Formula  Method  Shortest bond between an Ta atom of the adsorbate and an Ta atom of the surface [Å]  Shortest Ta-Al distance (adsorbate Ta, surface Al) [Å]  Shortest Br-Al distance (adsorbate Br, surface Al) [Å]  Maximum Ta-Br bond length within the adsorbate [Å]  Intra-adsorbate Ta–C bond length [Å]  Longest carbon-carbon bond length in the adsorbate [Å]
Ta(CH3CH(CH2)CH3)Br4 adsorbed on Al-terminated Al3Ta(110)  rev-vdW-DF2  3.08  3.15  2.48  2.69  2.33  1.54